The (10-11) surface of lanthanum yttriate (LaYO3) (P6/mmm, No. 191) (12.1 Å film) was studied in HSE06, where its ionization potential equals 4.76 eV.
Within r2SCAN+rVV10, cubic barium difluoride(110) surface (8.7 Å film) is found to have an ionization potential of 6.81 eV.
Within HISS, the (100) surface of Zn5SeTe4 (I-4m2) (8.5 Å film) is found to have an ionization potential of 6.04 eV.
BiSO3F(010) surface (P2_1/m, No. 11) (10.6 Å film) was studied in HSE12+SOC, where its ionization potential equals 7.43 eV.
Within PBEsol, a (11-20) thin film of KZnP (about 10 Å thick (on the ordered crystal's own axes), with Na for the outermost K) is found to have an ionization potential of 3.82 eV.
Cs2PdH2(001) surface (Pnnm, No. 58) (8.1 Å film) was studied in HSE06, where its ionization potential equals 3.24 eV.
A two-dimensional crystal of diindium pentatelluride (In2Te5) (C2/m, No. 12) (3 layers) was studied in mTASK, where its ionization potential equals 5.01 eV.
ordered PbSe0.4Te0.6(100) surface (Immm, No. 71) (6.7 Å film) was studied in LDA (remark: doubtful: the cells may differ in a second way, such as a distortion that only some of them made, so their differences needn't come from the stated change), where its ionization potential equals 4.85 eV.
As substituting for S (site 4 of 4) in a sheet of WMo4S4Se6 (12.5% As) was studied in r2SCAN (remark: doubtful), where its ionization potential equals 5.83 eV.
The (110) surface of KCuH2 (C2/m) (4.2 Å film) was studied in r2SCAN, where its ionization potential equals 3.48 eV.
A two-dimensional crystal of HfSeTe (P-3m1, No. 164) (1 layer) was studied in vdW-DF2 (remark: doubtful), where its ionization potential equals 4.98 eV.
The (100) surface of CuHg2BS4 (I-4) (5.4 Å film) was studied in r2SCAN, where its ionization potential equals 5.65 eV.
Within HSE06, Ga2Al2N3P(11-20) surface (R3m, No. 160) (6.5 Å film) is found to have an ionization potential of 5.36 eV.
The (110) surface of In2Ti2O7 (C2/m) (10.4 Å film) was studied in r2SCAN, where its ionization potential equals 7.38 eV.
Within HSE06, AuCuSeS3(001) surface (P2_1/m, No. 11) (15.3 Å film) is found to have an ionization potential of 5.61 eV.
Within HISS+SOC, the (11-20) surface of BaGaSnH (P3m1) (6.8 Å film) is found to have an ionization potential of 4.01 eV.
The (0001) surface of beryllia (BeO) (P6_3/m, No. 176) (8.3 Å film) was studied in PBEsol, where its ionization potential equals 7.46 eV.
The (001) surface of BiInO3 (Pnma) (11.2 Å film) was studied in LDA, where its ionization potential equals 5.36 eV.
The (100) surface of cadmium(II) selenide (CdSe) (Pmmn, No. 59) (6.5 Å film) was studied in HSE06, where its ionization potential equals 6.29 eV. Experiment gives CdSe (phase not stated) an ionisation energy of 6.62 eV (photothreshold).
MgCd2S3(010) surface (Cmc2_1, No. 36) (10.6 Å film) was studied in HSE06, where its ionization potential equals 6.75 eV.
Within HSE06+D3, a two-dimensional crystal of Sb2AsS2 (C2/m, No. 12) (1 layer) is found to have an ionization potential of 4.80 eV.
PbSnSTe(110) surface (P2_1/m, No. 11) (11.0 Å film) was studied in r2SCAN, where its ionization potential equals 4.56 eV.
KTlCdSnTe4(010) surface (I222, No. 23) (12.6 Å film) was studied in PBEsol, where its ionization potential equals 5.48 eV.
CsVCl6(110) surface (F-43m, No. 216) (14.2 Å film) was studied in r2SCAN, where its ionization potential equals 7.41 eV.